First-principles data

According to PET-MAD-S 1.6+D3(BJ) (machine-learned potential), rhombohedral S (R-3) (-0.75% biaxial strain in the (11-20) plane) has an E_strained − E_unstrained of 0.114 meV atom⁻¹ and a mean in-plane normal stress in the tension-positive convention of -0.150 GPa. At the DFT-PBEsol level, BaMgAgGa (R3m) (+2.4% uniaxial strain along [0001]) (remark: doubtful) shows an E_strained − E_unstrained of 2.143 meV atom⁻¹. At the SevenNet-0 (machine-learned potential) level, Ir7Ni3 (C2/m) (+1.5% biaxial strain in the (001) plane) shows an E_strained − E_unstrained of 6.845 meV atom⁻¹ and a mean in-plane normal stress in the tension-positive convention of 5.332 GPa. At the DFT (r2SCAN) level, Ag₃AuCd₂O₈ (P1̄) (-1.2% biaxial strain in the (010) plane) shows an E_strained − E_unstrained of 2.314 meV atom⁻¹ and a mean in-plane normal stress in the tension-positive convention of -2.300 GPa. According to DFT (LDA), ScGaAlN3 (P3m1) (+3.6% shear strain between [0001] and [11-20]) has an E_strained − E_unstrained of 4.909 meV atom⁻¹ and a shear stress component of 4.583 GPa. At the DFT (r2SCAN) level, NbTe4 (P4/mcc) (+1.5% uniaxial strain along [001]) shows an E_strained − E_unstrained of 1.809 meV atom⁻¹ and an applied uniaxial stress (σ > 0 for tension) of 1.287 GPa. At the hybrid DFT (HSE06) level, Co4Ni4N (I4/mmm) (+2.4% uniaxial strain along [001]) (remark: doubtful) shows an E_strained − E_unstrained of 3.901 meV atom⁻¹ and an applied uniaxial stress (σ > 0 for tension) of 4.852 GPa. At the SevenNet-0 (machine-learned potential) level, MnP-type PdGe (Pnma) (-1.2% biaxial strain in the (001) plane) shows an E_strained − E_unstrained of 1.112 meV atom⁻¹ and a mean in-plane normal stress in the tension-positive convention of -0.895 GPa. According to MACE-MPA-0+D3(BJ) (machine-learned potential), Bi₂O₃ (P4̄2₁c) (-0.5% uniaxial strain along [110]) has an E_strained − E_unstrained of 0.084 meV atom⁻¹ and an applied uniaxial stress (σ > 0 for tension) of -0.315 GPa. At the CHGNet 0.3.0 (machine-learned potential) level, BaVAs₂O₈ (C2/m) (+0.5% biaxial strain in the (001) plane) shows an E_strained − E_unstrained of 0.196 meV atom⁻¹ and a mean in-plane normal stress in the tension-positive convention of 0.425 GPa. At the PET-MAD-S 1.6 (machine-learned potential) level, ZrTa₅B₆ (C2/m) (+1% biaxial strain in the (001) plane) shows an E_strained − E_unstrained of 3.868 meV atom⁻¹ and a mean in-plane normal stress in the tension-positive convention of 4.789 GPa. At the MACE-MPA-0 (machine-learned potential) level, SrCuO2 (Cmcm) (-2% uniaxial strain along [010]) shows an E_strained − E_unstrained of 2.129 meV atom⁻¹ and an applied uniaxial stress (σ > 0 for tension) of -2.436 GPa. According to optPBE-vdW, high-temperature hexagonal BaAl₂O₄ (+1.2% biaxial strain in the (0001) plane) has an E_strained − E_unstrained of 2.183 meV atom⁻¹ and a mean in-plane normal stress in the tension-positive convention of 2.096 GPa. According to rVV10, C₁₀H₈BrN₃O₂ (P2₁/m) (+2% biaxial strain in the (001) plane, other dimensions held) has an E_strained − E_unstrained of 0.913 meV atom⁻¹ and a mean in-plane normal stress in the tension-positive convention of 0.613 GPa. According to DFT (r2SCAN), delafossite LaCuO₂ (R3̄m) (+1.5% biaxial strain in the (11-20) plane) has an E_strained − E_unstrained of 4.871 meV atom⁻¹ and a mean in-plane normal stress in the tension-positive convention of 2.842 GPa. According to MACE-MPA-0 (machine-learned potential), TaV₂Ge₂ (P4/mbm) (-1% uniaxial strain along [100]) has an E_strained − E_unstrained of 1.185 meV atom⁻¹ and an applied uniaxial stress (σ > 0 for tension) of -2.597 GPa. At the DFT (r2SCAN) level, Cu₄Hg₂SnGeSe₈ (Amm2) (+0.75% shear strain between [010] and [100]) shows an E_strained − E_unstrained of 0.040 meV atom⁻¹ and a shear stress component of 0.089 GPa. According to PET-OMAD-S (machine-learned potential), 3C-SiC (F4̄3m) (+1% biaxial strain in the (111) plane) has an E_strained − E_unstrained of 3.541 meV atom⁻¹ and a mean in-plane normal stress in the tension-positive convention of 5.374 GPa. At the PET-MAD-S 1.6+D3(BJ) (machine-learned potential) level, rock-salt KBr (Fm-3m) (+3% uniaxial strain along [111]) shows an E_strained − E_unstrained of 1.611 meV atom⁻¹ and an applied uniaxial stress (σ > 0 for tension) of 0.498 GPa. At the CHGNet 0.3.0 (machine-learned potential) level, U₃O₈ (Cmmm) (+1.5% biaxial strain in the (010) plane) shows an E_strained − E_unstrained of 5.534 meV atom⁻¹ and a mean in-plane normal stress in the tension-positive convention of 3.900 GPa. At the DFT-PBEsol level, Hg₂Zn₃S₅ (R3m) (-3% uniaxial strain along [1-100]) shows an E_strained − E_unstrained of 4.006 meV atom⁻¹ and an applied uniaxial stress (σ > 0 for tension) of -1.854 GPa. At the DFT (r2SCAN) level, RbFeGaF₆ (P312) (+1.2% shear strain between [0001] and [1-100]) (remark: doubtful: the cells may differ in a second way, such as a distortion that only some of them made, so their differences needn't come from the stated change) shows an E_strained − E_unstrained of -0.562 meV atom⁻¹. At the rev-vdW-DF2 level, GeSb₂S₄ (R3m) (+1.6% biaxial strain in the (0001) plane) shows an E_strained − E_unstrained of 3.287 meV atom⁻¹ and a mean in-plane normal stress in the tension-positive convention of 1.486 GPa. At the SevenNet-l3i5 (machine-learned potential) level, EuGe2-type BaSi₂ (+0.8% uniaxial strain along [11-20]) shows an E_strained − E_unstrained of 0.199 meV atom⁻¹ and an applied uniaxial stress (σ > 0 for tension) of 0.301 GPa.